DFT results

We ran DFT (r2SCAN) on ZnAu2Sb in R-3m and found that its ωp is 8.05 eV, its Fermi-surface rms average of vF is 11.2 ×10⁵ m/s, its ρ0λ product is 8.83 ×10⁻¹⁶ Ω m², its minimum plasma frequency is 7.58 eV, its Drude plasma energy (maximum over directions) is 8.91 eV and its ρ0λ along the best axis is 7.36 ×10⁻¹⁶ Ω m².
We ran r2SCAN+rVV10 on ordered Sn2.5Ge0.5Sb2 in I4/mmm and found that its ωp is 7.90 eV, its Fermi-surface rms average of vF is 12.0 ×10⁵ m/s, its ρ0λ product is 10.3 ×10⁻¹⁶ Ω m², its minimum plasma frequency is 7.84 eV, its Drude plasma energy (maximum over directions) is 8.03 eV and its ρ0λ along the best axis is 10.0 ×10⁻¹⁶ Ω m².
We ran DFT (r2SCAN) on Ce6Ni6P17 in I-43m and found that its ωp is 1.20 eV, its Fermi-surface rms average of vF is 1.55 ×10⁵ m/s, its ρ0λ product is 64.9 ×10⁻¹⁶ Ω m² and its transport spin polarization Pt is -11 %.
When Ga3Ag2 in P-3m1 is calculated with DFT (r2SCAN), the ωp is 7.92 eV, the Fermi-surface rms average of vF is 11.7 ×10⁵ m/s, the ρ0λ product is 9.45 ×10⁻¹⁶ Ω m², the minimum plasma frequency is 7.75 eV, the Drude plasma energy (maximum over directions) is 8.25 eV and the ρ0λ along the best axis is 8.65 ×10⁻¹⁶ Ω m².